{"formula": "NbPtZn", "sg": "Cmcm", "xc": "HSE06", "remark": "doubtful: it relaxed to a cell whose proportions differ from the given one's by over 8%", "ΔHf [eV atom⁻¹]": -0.52}
{"formula": "ZrTiBr8", "sg": "P2", "xc": "MACE-MPA-0+D3(BJ) (machine-learned potential)", "arithmetic mean of the Voigt and Reuss shear moduli [GPa]": 7.18, "Young's modulus E in the Hill approximation [GPa]": 18.17, "Hill-averaged Poisson ratio": 0.266}
{"formula": "Y2AgAl7", "sg": "P-4m2", "xc": "r²SCAN+SOC", "density of states within about 0.2 eV of the Fermi energy [states/eV per atom]": 0.334}
{"formula": "Zr3Ti3Ge2Sb", "sg": "P-62m", "xc": "LDA", "density of states within about 0.2 eV of the Fermi energy [states/eV per atom]": 0.472}